Simulation summary

At the PBEsol level, CdS5Zn4 (Imm2, No. 44) shows a B_0 of 75 GPa.
According to PET-MAD-S 1.6 (machine-learned potential), PtTa (Cmcm, No. 63) has an arithmetic mean of the Voigt and Reuss shear moduli of 61.96 GPa, a VRH Young's modulus of 171.7 GPa, a ν_VRH of 0.386, a longitudinal sound speed in the polycrystalline material of 4.190 km/s, a transverse acoustic velocity v_T in polycrystalline form of 1.808 km/s and a Θ_D (elastic) of 239.0 K.
At the HSE06 level, Rh substituting for Nb in AlB2-type NbB2 (P6/mmm) (1 in 8) shows a N(E) within ~0.4 eV of E_F of 0.268 states/eV per atom.
At the PBEsol+D4 level, C substituting for N (site 2 of 5) in AlN (R3m) (1 in 35) shows a M_tot per cell of 1 μB and a largest on-site spin moment of 0.370 μB.